Calculated properties

## reactant complex of the gas-phase reaction Hf(CH3O)3Cp + Si(O)(OSiH3)2 → Hf(OSi(OCH3)(OSiH3)2)(CH3O)2Cp, singlet; second reactant: a molecular model of a silanone, which is an Si=O; surface modeled: silica
ωB97X-D3(BJ) results
interatomic distance R(Hf-O) for the bond cleaved during the reaction: 2.20 Å
Hf–O Mayer BO (bond cleaved in the reaction): 0.39
hafnium–oxygen distance for the bond that the reaction forms: 4.32 Å
Hf–O Mayer BO (bond made in the reaction): 0.00
silicon–oxygen distance for the bond that the reaction forms: 1.72 Å
Si–O Mayer BO (bond made in the reaction): 0.81